First-principles data

1. Br adsorbed on clean Cu(110), coverage 2.8 nm⁻², removal of one surface atom as Cu(g), 0.72 nm^2 surface supercell: RPBE//r2SCAN+rVV10 (remark: not checked against measurements; an upper bound) removal energy (at the easiest site found, with any ligands taken from the surface) 3.30 eV
2. aminated monoclinic HfO2(001), with 3.8 bridging NH2 and 3.8 bridging OH per nm², after adsorbing 3.8 HCl per nm², removal of one surface atom as H2O(g), 1.05 nm² cell: HSE06//r2SCAN+rVV10 (remark: not checked against measurements; a rebuilt layer, which a real surface needn't reach; an upper bound; the starting surface has a lower form) removal energy (at the easiest site found, with any ligands taken from the surface) 1.89 eV
3. clean p(2×2)-reconstructed Ge(100) surface with asymmetric (buckled) dimers after uptake of 12.5 O atoms/nm², removal of one surface atom as Ge(g), 1.28 nm^2 surface supercell: r2SCAN+rVV10 (remark: not checked against measurements; a rebuilt layer, which a real surface needn't reach; an upper bound) removal energy (at the easiest site found, with any ligands taken from the surface) 5.34 eV
4. O/NiAl(110) with 4.3 O atoms nm⁻² adsorbed on the originally clean surface, removal of one surface atom as NiO(g), 0.92 nm^2 surface supercell: rev-vdW-DF2//r2SCAN+rVV10 (remark: not checked against measurements; an upper bound) removal energy (at the easiest site found, with any ligands taken from the surface) 7.67 eV
5. F/TiN(100) with 8.4 F atoms nm⁻² adsorbed on the originally clean surface, removal of one surface atom as TiF(g), 0.71 nm^2 surface supercell: rev-vdW-DF2//r2SCAN+rVV10 (remark: not checked against measurements; an upper bound) removal energy (at the easiest site found, with any ligands taken from the surface) 7.71 eV
6. H adsorbed on clean Ni(111), coverage 14.4 nm⁻², removal of one surface atom as Ni(g), 0.62 nm^2 surface supercell: r2SCAN+rVV10 (remark: not checked against measurements; an upper bound) removal energy (at the easiest site found, with any ligands taken from the surface) 5.98 eV
7. F adsorbed on clean Al(100), coverage 12.6 nm⁻², removal of one surface atom as AlF3(g), 1.27 nm^2 surface supercell: RPBE//r2SCAN+rVV10 (remark: not checked against measurements; a rebuilt layer, which a real surface needn't reach; an upper bound) removal energy (at the easiest site found, with any ligands taken from the surface) 2.03 eV
8. Si(100)-(2×1), with one H on each dimer atom, after replacing 5.1 H per nm² by F, removal of one surface atom as SiF(g), 1.18 nm² cell: r2SCAN+rVV10 (remark: not checked against measurements; an upper bound) removal energy (at the easiest site found, with any ligands taken from the surface) 6.10 eV
9. rearranged form of α-cristobalite SiO2(101) with NH2, after replacing 3.7 NH2 per nm² by Cl, removal of one surface atom as SiCl4(g), 1.63 nm^2 surface supercell: rev-vdW-DF2//r2SCAN+rVV10 (remark: not checked against measurements; an upper bound; the surface is metastable, as it has a lower form) removal energy (at the easiest site found, with any ligands taken from the surface) 12.47 eV
10. HF-adsorbed bixbyite In$_2$O$_3$(111) (5.1 HF/nm², initially bare), removal of one surface atom as InF3(g), 1.78 nm^2 surface supercell: rev-vdW-DF2//r2SCAN+rVV10 (remark: not checked against measurements; a rebuilt layer, which a real surface needn't reach; an upper bound) removal energy (at the easiest site found, with any ligands taken from the surface) 4.09 eV
11. F adsorbed on clean Mo(100), coverage 5.1 nm⁻², removal of one surface atom as MoF4(g), 0.79 nm^2 surface supercell: RPBE//r2SCAN+rVV10 (remark: not checked against measurements; an upper bound; r2SCAN+rVV10's magnetism here may be an artefact) removal energy (at the easiest site found, with any ligands taken from the surface) 5.53 eV
12. HF-treated TiO$_2$ anatase (101) (bare before treatment, 7.8 HF/nm² adsorbed), removal of one surface atom as TiF4(g), 1.16 nm^2 surface supercell: r2SCAN+rVV10 (remark: not checked against measurements; a rebuilt layer, which a real surface needn't reach; an upper bound) removal energy (at the easiest site found, with any ligands taken from the surface) 3.74 eV
13. Cl/GaAs(110) with 13.3 Cl atoms nm⁻² adsorbed on the originally clean surface, removal of one surface atom as GaCl3(g), 1.35 nm^2 surface supercell: rev-vdW-DF2//r2SCAN+rVV10 (remark: not checked against measurements; a rebuilt layer, which a real surface needn't reach; an upper bound) removal energy (at the easiest site found, with any ligands taken from the surface) 0.97 eV
14. H/NiSi(010) (coverage 14.2 atoms nm⁻², clean starting surface, Pnma cell with b shortest), removal of one surface atom as SiH4(g), 1.13 nm^2 surface supercell: rev-vdW-DF2//r2SCAN+rVV10 (remark: not checked against measurements; a rebuilt layer, which a real surface needn't reach; an upper bound; the starting surface has a lower form) removal energy (at the easiest site found, with any ligands taken from the surface) 2.51 eV
15. AlN(10-10), with one OH on each top Al and one H on each top N, after adsorbing 4.3 HF per nm², removal of one surface atom as AlF3(g), 0.93 nm^2 surface supercell: HSE06//r2SCAN+rVV10 (remark: not checked against measurements; a rebuilt layer, which a real surface needn't reach; an upper bound; the starting surface has a lower form) removal energy (at the easiest site found, with any ligands taken from the surface) 3.63 eV
16. initially bare wurtzite ZnO(10-10), after adsorbing 4.5 HCl per nm², removal of one surface atom as ZnCl2(g), 1.34 nm² cell: rev-vdW-DF2//r2SCAN+rVV10 (remark: not checked against measurements; an upper bound) removal energy (at the easiest site found, with any ligands taken from the surface) 3.04 eV